Computed values

At the r2SCAN meta-GGA level, IrFe4Mo in F-43m, No. 216 shows a volume-normalised absorption cross-section of a small spherical particle in water over 400–700 nm of 9.5 μm²/μm³ and a volume-normalised absorption cross-section of a small spherical particle in water over 700–1350 nm of 3.3 μm²/μm³.
At the r2SCAN meta-GGA level, Cu4ZrHf2Si4 in Immm, No. 71 shows a Fermi-level density of states of 0.40 per eV per atom.
At the r2SCAN meta-GGA level, CeTeO5 in C2/c, No. 15 shows a ΔE(VB1–VB2) of 0.28 eV.
At the r2SCAN meta-GGA level, ZnEuH4 in Pnma, No. 62 shows an effective mass of holes in the b direction of 13 m_0, a hole effective mass along the c axis of 13 m_0 and a m_h* (∥ a) of 13 m_0.
According to r2SCAN+U, CeHg2In3Br6 in C2/m has a mean atomic volume of 36.6 Å3/atom.
At the r2SCAN meta-GGA level, Ga2RuY in Pnma, No. 62 shows an average interband dielectric loss factor ε″ over the 800–2500 nm band of 27.
At the r2SCAN meta-GGA level, Sn3ZnSr2 in Pmm2, No. 25 shows a wavelength at the reflectance minimum of 700 nm and a reflectance R(λ_dip) of 37 %.
At the r2SCAN meta-GGA level, Ag2YSi2 in I4/mmm, No. 139 shows an interband ε_2 at 3 eV of 13 and an interband ε_2 at 5 eV of 9.0.